formula, space group, system, theory, remark, average volume per atom [Å^3/atom]
GaAl2N3, P3m1, -1% axial strain in the [0001] direction, PBEsol, -, 10.7
ScAgMo2O8, I-4m2, P = 7.5 GPa, CHGNet 0.3.0 (machine-learned potential), -, 13.1
SiGe, P3m1, "(0001) biaxial strain, ε = +3%", Tersoff (force field), -, 22.3
GaBAl4N6, Cm, -, PBEsol, -, 9.8
In2B3P4As, R3m, -, LDA, -, 15.6
BeCd2Zn3Te6, P3m1, -, PET-OMat-S (machine-learned potential), -, 30.6
Li2CrO2, P-3m1, -, r2SCAN, not the ground state, 12.7
GaSbSeTe2, C2/m, -, r²SCAN+rVV10, -, 30.9